formula & case & theory & remark & E_seg vs. substitutional solute in bulk NiAl (E_seg < 0: segregation favored) [eV] \\
\hline
Zr substituting for Ni at the Σ5 (210)[001] symmetric tilt grain boundary in CsCl-type NiAl & substituting for Ni 0.3 Å from the boundary plane, one solute atom per 0.73 nm² & DFT-r2SCAN & not checked against measurements; a lower, rearranged form isn't counted & -1.64 \\